First-principles data

With r²SCAN+U, we obtain for FeRhO3 (R3c) a modulus of elasticity in shear of 83 GPa and an elastic modulus of 223 GPa.
Calculations on Pt1 S4 Sn1 (P-3m1) with r²SCAN+rVV10 yield a modulus of elasticity in shear of 27 GPa and an elastic modulus of 67 GPa.
Calculations on Cu2 Si1 Te3 (Pnma) with r²SCAN+rVV10 yield a modulus of elasticity in shear of 20 GPa and an elastic modulus of 50 GPa.
Calculations on Be1 Cu2 S4 Si1 (Pmn21) with r2SCAN yield a modulus of elasticity in shear of 46 GPa and an elastic modulus of 119 GPa.
With r2SCAN, we obtain for WSI (F-43m) a modulus of elasticity in shear of 37 GPa and an elastic modulus of 91 GPa.
With r2SCAN, we obtain for Ta1 Ti2 (P6/mmm) a modulus of elasticity in shear of 50 GPa and an elastic modulus of 135 GPa.
With PBEsol, we obtain for Ge2 Li2 Pt1 (R-3m) a modulus of elasticity in shear of 34 GPa and an elastic modulus of 91 GPa.
With r²SCAN+U, we obtain for Ag1 K1 O12 Te2 V2 (Cm) a modulus of elasticity in shear of 32 GPa and an elastic modulus of 85 GPa.
With r2SCAN, we obtain for As1 Cd1 Sb1 Zn1 (Pca21) a modulus of elasticity in shear of 30 GPa and an elastic modulus of 76 GPa.
Calculations on Cu11 O26 V6 (P-1) with r²SCAN+U yield a modulus of elasticity in shear of 43 GPa and an elastic modulus of 110 GPa.
With r2SCAN, we obtain for As3 Ga1 Zn1 (Pnn2) a modulus of elasticity in shear of 37 GPa and an elastic modulus of 93 GPa.
Calculations on O6 Sn2 Zr1 (C2/m) with r2SCAN yield a modulus of elasticity in shear of 55 GPa and an elastic modulus of 146 GPa.
With r2SCAN, we obtain for Ga2 Ge1 N4 Zn1 (P-42m) a modulus of elasticity in shear of 108 GPa and an elastic modulus of 274 GPa.
With r2SCAN, we obtain for tetragonal magnesium difluoride a modulus of elasticity in shear of 55 GPa and an elastic modulus of 141 GPa. In the lab, it shows a shear modulus of 53.9 GPa and a Young's modulus of 139 GPa.
Calculations on B10 Sc7 Zn2 (Cmmm) with r2SCAN yield a modulus of elasticity in shear of 132 GPa and an elastic modulus of 305 GPa.
Calculations on Ca2 Ni1 O6 Pd1 (C2/m) with r2SCAN yield a modulus of elasticity in shear of 93 GPa and an elastic modulus of 236 GPa.
With r²SCAN+rVV10, we obtain for Sb1 Sc1 Te3 (Pnma) a modulus of elasticity in shear of 15 GPa and an elastic modulus of 37 GPa.
With r2SCAN, we obtain for Cu4 Ge3 O8 (R-3m) a modulus of elasticity in shear of 70 GPa and an elastic modulus of 184 GPa.
Calculations on iridium diphosphide (P21/c) with r2SCAN yield a modulus of elasticity in shear of 144 GPa and an elastic modulus of 351 GPa.
With r2SCAN, we obtain for In1 Sb1 Se4 Tl2 (R-3m) a modulus of elasticity in shear of 21 GPa and an elastic modulus of 54 GPa.
Calculations on Cd1 Mg1 S2 (P-4m2) with r2SCAN yield a modulus of elasticity in shear of 19 GPa and an elastic modulus of 51 GPa.
With r2SCAN, we obtain for ScRu2Al (Fm-3m) a modulus of elasticity in shear of 75 GPa and an elastic modulus of 197 GPa.
With r2SCAN, we obtain for V3 W1 (Fm-3m) a modulus of elasticity in shear of 57 GPa and an elastic modulus of 156 GPa.
Calculations on Ga1 O1 Sc3 (Pm-3m) with r2SCAN yield a modulus of elasticity in shear of 74 GPa and an elastic modulus of 182 GPa.